Computed values

We ran r2SCAN on intermetallic YCu4 in I4/mmm and found that its shortest Cu–Cu distance is 2.29 angstrom and its shortest Y–Cu bond length is 2.86 angstrom.
When rhodium tantalum oxide (RhTaO4) in P2/c is calculated with r2SCAN, the conduction-band effective mass along the [10−1] axis is 0.62 m_e, the effective mass of electrons along the crystallographic b axis is 0.93 m_e and the electron effective mass along an axis tilted 7 degrees from [101] is 1.5 m_e.
We ran r²SCAN+U+rVV10 shifted to the HSE06 gap on cesium chromium bromide (Cs3CrBr6) in P21/c and found that its index of refraction at 589 nm along a principal axis tilted 15° from a is 1.83, its principal refractive index at 589 nm (axis inclined 19° to c) is 1.84 and its b-axis refractive index at 589 nm is 1.84.
When olivine-type CaYbInS4 is calculated with r²SCAN+rVV10, the Yb-site μ_spin magnitude (incl. SOC) is 0.69 μB.
When intermetallic Au2Al2Sn in I4/mmm is calculated with r2SCAN, the Drude plasma energy ħΩ_p is 7.82 eV, the RMS Fermi velocity is 11.0 ×10⁵ m/s, the bulk resistivity × electron mean free path is 9.29 ×10⁻¹⁶ Ω m², the minimum plasma energy ħω_p is 6.56 eV, the largest principal value of ωp is 8.38 eV and the resistivity scaling figure of merit ρλ for the best axis is 8.29 ×10⁻¹⁶ Ω m².
We ran r2SCAN on Mg4B2S6O25 in P-3 and found that its in-plane (ab) hole effective mass is 14 m_e.
We ran r2SCAN on La2RhIrP2O2 in P-4m2 and found that its single-crystal elastic constant C11 is 201 GPa, its single-crystal elastic constant C12 is 57.1 GPa, its single-crystal elastic constant C13 is 79.1 GPa, its single-crystal elastic constant C33 is 141 GPa, its single-crystal elastic constant C44 is 45.5 GPa and its single-crystal elastic constant C66 is 49.9 GPa.
We ran r2SCAN on intermetallic EuPd2Al3 in P6/mmm and found that its magnetization M is 1.19 Bohr magnetons per atom.